Calculated properties

BaUO<sub>4</sub> (Pbcm) was studied in r²SCAN, where its first-neighbor distance r(U–O) equals 1.90 Å and its first-neighbor distance r(Ba–O) equals 2.70 Å.